[r²SCAN] amorphous InGaZnO4 quenched at 3 K/ps, O atom (bonded to 2 In, 1 Ga and 1 Zn; 2.90 Å from the defect) at an O vacancy (charge +2; the missing O was bonded to 3 In and 1 Zn; nearest metals In at 2.2 Å, In at 2.3 Å, In at 2.6 Å, Zn at 2.7 Å and Ga at 3.1 Å) (remark: not checked against measurements; a learned potential made the glass; without the cell's charged background, about 0.2 eV higher per unit of positive charge; with the core hole its sign may differ): initial-state O 1s binding energy relative to the average for oxygen in the defect-free film = 0.01 eV, O 1s binding energy shift in the initial-state approximation, relative to the same atom without the defect = 0.35 eV